Computed values

Calculations on a Sb atom (in Br2Sb; bonded to 2 Br, and to O of the surface) of the adsorbed product of the step O-H* + SbBr3 → O-SbBr2* + HBr on OH-terminated α-cristobalite SiO₂(101) bearing 4.9 single Si–OH groups per square nanometer (coverage 0.61 per nm²) with r2SCAN on r2SCAN+rVV10 geometries (remark: the product may have lower forms; less sure, as electrons probably drifted into a level that the hole pulls down) yield a Bader charge of Sb with the core hole (hole charge included) of 1.87 e and a Bader electrons gained by the adsorbate upon core-hole creation (overestimates the charge transfer) of 0.25.